Simulation summary

Compound	Case	Functional	Dipole moment with the atoms 0.35 Å apart [D]	Dipole moment with the atoms 0.4 Å apart [D]	Dipole moment with the atoms 0.45 Å apart [D]	Dipole moment with the atoms 0.5 Å apart [D]	Dipole moment with the atoms 0.6 Å apart [D]	Dipole moment with the atoms 0.7 Å apart [D]
isolated neutral Li–In atom pair	lowest-lying state found, taken as positive with the positive pole at In	scalar-relativistic r²SCAN	-0.72	-0.78	-0.90	-1.13	-2.05	-2.99
isolated neutral Y–La atom pair	lowest-lying state found, taken as positive with the positive pole at La	scalar-relativistic r²SCAN	-2.78	-3.28	-3.01	-1.72	-1.29	-1.53